Q: What does hybrid DFT (HSE06) give for the (100) surface plane of La5PSb4 in I4/mmm (9.0 Å thick)?
A: The E_vac − E_VBM is 3.64 eV.

Task: estimate the N12-SX result for a (110) film of HgZnS2 (about 8 Å thick (on the ordered crystal's own axes), with Se for the outermost S).
Answer: E_vac − E_VBM 6.08 eV

Q: What does DFT (LDA) give for the (100) surface of AlAsO4 in Cmmm (6.0 Å film)?
A: The E_vac − E_VBM is 8.33 eV.

Q: What does DFT (LDA) give for the (110) surface plane of VCsCl6 in F-43m (14.2 Å thick)?
A: The E_vac − E_VBM is 7.14 eV.

Task: estimate the rev-vdW-DF2 result for a sheet of NbSe2I2 in C2/m (2 layers).
Answer: E_vac − E_VBM 5.29 eV

Task: estimate the DFT (LDA) result for the (11-20) surface plane of MnYCsBr6 in P312 (3.5 Å thick).
Answer: E_vac − E_VBM 5.61 eV

Task: estimate the HSE12 result for the (010) surface plane of HgAg2GeSe3Te in Cm (8.4 Å thick).
Answer: E_vac − E_VBM 6.41 eV

Task: estimate the DFT-PBEsol result for I substituting for Br in a sheet of At2Br (1 in 12) (remark: doubtful).
Answer: E_vac − E_VBM 5.75 eV